{"formula": "beta-silicon nitride", "case": "As(N), charge -3, spin 1/2, on the N site with 3 Si at a mean 1.74 Å, about C1 symmetry, nucleus: N with 3 Si at 1.70 to 1.82 Å, 4.11 Å from the atom with the most spin", "xc": "DD-PBE0 on HSE06 geometries", "remark": "this charge is never the stable one", "isotropic part of the nitrogen-14 hyperfine tensor [MHz]": 17.9, "nitrogen-14 anisotropic hyperfine parameter (A∥ − a)/2 [MHz]": 2.25, "¹⁴N nuclear quadrupole coupling constant [MHz]": -2.25, "integrated spin magnetization in the atom's Voronoi volume [electrons]": 0.051}
{"formula": "gallium nitride (GaN)", "case": "V(Ga)-Si(Ga), charge +1, spin 3/2, about C1 symmetry, nucleus: N with 3 Ga at 1.93 to 1.94 Å, with the most spin", "xc": "DD-PBE0 on HSE06 geometries", "remark": "a state with opposed spins is lower; the ground state is unsure", "isotropic part of the nitrogen-14 hyperfine tensor [MHz]": 10.5, "nitrogen-14 anisotropic hyperfine parameter (A∥ − a)/2 [MHz]": 12.8, "¹⁴N nuclear quadrupole coupling constant [MHz]": 4.29, "integrated spin magnetization in the atom's Voronoi volume [electrons]": 0.853}